[r2SCAN+rVV10] trigonal RbTlIrCl6 (space group P312): magnitude of the spin contribution to the thallium magnetic moment in the presence of SOC = 0.12 μB, magnitude of the spin contribution to the iridium magnetic moment in the presence of SOC = 0.17 μB
[r2SCAN+rVV10] trigonal KLiSbBr6 (space group P312): magnitude of the spin contribution to the antimony magnetic moment in the presence of SOC = 0.16 μB
[r2SCAN+U+rVV10] Fr3CoO3 (space group P21/m): magnitude of the spin contribution to the cobalt magnetic moment in the presence of SOC = 2.65 μB, magnitude of the spin contribution to the oxygen magnetic moment in the presence of SOC = 0.32 μB
[r2SCAN+U+rVV10] K2MnI5 (space group I4mm): magnitude of the spin contribution to the manganese magnetic moment in the presence of SOC = 4.29 μB, net spin magnetisation including spin-orbit coupling = 4.05 μB per formula unit